Calculated properties

a-GaZnO (Ga:Zn = 1:2), Zn atom (bonded to 4 O; 3.37 Å from the defect) at an O vacancy (charge 0; the missing O was bonded to 1 Ga and 2 Zn; nearest metals Zn at 1.3 Å, Ga at 1.6 Å, Zn at 2.2 Å, Zn at 3.4 Å and Ga at 3.4 Å) | HSE06 on r²SCAN geometries (remark: such values missed their lab check; a learned potential made the glass) | ⁶⁷Zn NQCC (C_Q): -14.3 MHz
amorphous In-Zn oxide (In:Zn = 1:5), Zn atom (bonded to 4 O; 3.47 Å from the defect) at interstitial H (charge -1; as H on metal; nearest metals Zn at 1.6 Å, Zn at 1.6 Å, Zn at 2.6 Å, Zn at 2.7 Å and Zn at 2.9 Å) | LAK on r²SCAN geometries (remark: such values missed their lab check; a learned potential made the glass; the structure isn't a minimum in HSE06; usually not the lowest form at this charge; includes a lasting rearrangement of the glass) | ⁶⁷Zn NQCC (C_Q): 23.3 MHz
amorphous In-Zn oxide (In:Zn = 1:2), Zn atom (bonded to 4 O; 3.86 Å from the defect) at an O vacancy (charge +2; the missing O was bonded to 1 In and 3 Zn; nearest metals Zn at 2.5 Å, In at 2.8 Å, Zn at 2.9 Å, Zn at 3.0 Å and Zn at 3.1 Å) | HSE06 on r²SCAN geometries (remark: such values missed their lab check; a learned potential made the glass) | ⁶⁷Zn NQCC (C_Q): 21.5 MHz
amorphous In-Zn oxide (In:Zn = 1:3), Zn atom (bonded to 4 O; 3.82 Å from the defect) at an O vacancy holding one H (charge +1; as H on metal; the missing O was bonded to 1 In and 3 Zn; nearest metals Zn at 1.8 Å, In at 2.1 Å, Zn at 2.5 Å, Zn at 2.6 Å and Zn at 2.9 Å) | DFT (r2SCAN) (remark: such values missed their lab check; a learned potential made the glass; the sign means little, as η is near 1) | ⁶⁷Zn NQCC (C_Q): -15.2 MHz | asymmetry parameter η of the electric field gradient tensor: 0.94